Computed values

## Pt2Al3 (P-3m1), freestanding (0001) thin film (t = 0.52 nm), 5 atomic layers, both faces Al-terminated and cut 0.97 Å above the next Pt layer, 300 K, current along [11-20]
r2SCAN results
remark: not checked against measurements
ballistic electrical conductance per unit width with a rigid -0.2 eV shift of the Fermi level: 4.15 G₀/nm
ballistic electrical conductance per unit width with a rigid -0.1 eV shift of the Fermi level: 4.95 G₀/nm
ballistic electrical conductance per unit width with a rigid +0.1 eV shift of the Fermi level: 3.30 G₀/nm
ballistic electrical conductance per unit width with a rigid +0.2 eV shift of the Fermi level: 2.65 G₀/nm

## TaN (Fm-3m), free-standing 1.76 nm thick (100) film, 8 atomic layers, 300 K, current along [001]
RPBE on rescaled r2SCAN geometries results
remark: not checked against measurements
width-normalized ballistic conductance: 22.7 G₀/nm
specific ballistic conductance G_b/A: 0.991 ×10¹⁵ S/m²
conductance per unit cross section relative to bulk in the ballistic limit: 0.682
(σ/τ)/(σ/τ)_bulk at equal constant τ: 0.527